the Al (100)/NbO2 (101) interface, fit 2 was studied in r2SCAN+rVV10, where its shortest distance across equals 1.79 Å and its interface dipole equals 0.627 eV.

the BaSnO3 (100)/InGaO3 (11-20) interface was studied in r2SCAN+rVV10, where its work of separation equals 2.06 J/m², its shortest distance across equals 1.92 Å and its interface dipole equals -0.397 eV.

GaAs0.5Sb0.5/GaAs0.8125Sb0.1875 on InP(001) was studied in HSE06 with spin–orbit coupling, where its electron barrier from the first layer into the second equals -0.240 eV, its hole barrier from the first layer into the second equals 0.0892 eV, its calculated first layer's gap equals 0.741 eV and its calculated second layer's gap equals 0.590 eV.

Within r2SCAN+rVV10, the NbRu (101)/SrTl (100) interface is found to have a work of separation of 2.28 J/m², a shortest distance across of 2.67 Å and a contact potential of 0.507 eV.

a vertical GeI2/PdS2 heterostructure of monolayers was studied in r2SCAN+rVV10 with HSE06 band edges, where its electron barrier from the lower sheet into the upper equals 0.371 eV.

Lu2O3 (110) on top of Sr2SnS4 (100) was studied in r2SCAN+rVV10 with HSE06 band edges, where its valence offset (film less substrate) equals 0.385 eV and its conduction offset (film less substrate) equals 2.51 eV.

the Li (110)/ZrTe2 (0001) interface, fit 2 was studied in r2SCAN+rVV10, where its work of separation equals 1.27 J/m², its shortest distance across equals 2.66 Å and its contact potential equals -1.74 eV.

P41212 TeO2(100) on Fm-3m BaO(100) was studied in r2SCAN+rVV10, where its work of separation equals 0.895 J/m², its shortest distance across equals 1.96 Å and its interface dipole equals 1.26 eV.

Within r2SCAN+rVV10, the BeS (110)/Na3As (10-10) interface, fit 2 is found to have a work of separation of 0.383 J/m², a shortest distance across of 2.42 Å and an interface dipole of 1.67 eV.

Within r2SCAN+rVV10, calcium ethanedioate [Pmna] is found to have a net moment of 0.00 μB per atom.

Within HSE06 with r2SCAN's spin-orbit shift, SrFI on WSTe is found to have a calculated lower sheet's gap of 1.65 eV and a calculated upper sheet's gap of 5.42 eV.

the hexagonal GaN (0001)B/WSe2 (0001) interface, fit 2 was studied in r2SCAN+rVV10, where its shortest distance across equals 3.33 Å.

Within r2SCAN, rock-salt ThN [Fm-3m] is found to have a density of 11.83 g/cm³, an energy above competing phases of -94 meV/atom, a cohesive energy of 7.09 eV/atom and a states at Fermi level of 0.51 per eV per atom. When it is measured, the density is 11.91 g/cm³ (B1) and the cohesive energy is 1426 kJ/mol (heats of formation).

Within r2SCAN+rVV10 with HSE06 band edges, MgI2 (01-11) on top of Tb2O2Te (101) (remark: 4f levels left out) is found to have a valence offset (film less substrate) of -1.47 eV and a conduction offset (film less substrate) of 0.901 eV.

Within r2SCAN+rVV10, the LaSeF (10-10)/monoclinic Ga2O3 (100) interface is found to have a work of separation of 0.514 J/m², a shortest distance across of 1.93 Å and an interface dipole of -0.0645 eV.

Within r2SCAN+rVV10, I-42d SiO2(001) on F-43m GaP(100) is found to have a shortest distance across of 1.67 Å.

Within r2SCAN+rVV10, F-43m ScPtSb(100) on I4/mmm Ca4Sb2O(001) is found to have a work of separation of 1.53 J/m², a shortest distance across of 3.00 Å and an interface dipole of 1.42 eV.

Within r2SCAN+rVV10, the CaWO4 (001)/cubic BN (100) interface is found to have a work of separation of 2.78 J/m², a shortest distance across of 1.56 Å and an interface dipole of -2.97 eV.

R-3m NaTmS2(10-14) on Fm-3m SrS(100) was studied in r2SCAN+rVV10, where its work of separation equals 0.421 J/m², its shortest distance across equals 2.85 Å and its interface dipole equals 0.257 eV.

1L MoSe2 on a Ti (11-20) electrode was studied in r2SCAN+rVV10 with HSE06 band edges (remark: the sheet didn't stay whole; this method failed a lab check: a barrier's change between two contacts, against spectra), where its electron barrier equals 0.999 eV and its hole barrier equals 0.806 eV.

Within r2SCAN+rVV10, the SiC (110) (F-43m)/SrN2O6 (110) interface is found to have a work of separation of 1.17 J/m², a shortest distance across of 1.49 Å and an interface dipole of 1.53 eV.

Within r2SCAN+rVV10, the Na (100)/VN (100) interface is found to have a work of separation of 0.768 J/m², a shortest distance across of 2.40 Å and a contact potential of -1.17 eV.

Within r2SCAN+rVV10, P63/mmc Mg(10-11) on Cmcm CaPtO3(011) (remark: this method failed a lab check: work of separation) is found to have a work of separation of 3.50 J/m².

the CdS (0001)/HfB2 interface was studied in r2SCAN, where its interface energy equals 0.0213 J/m².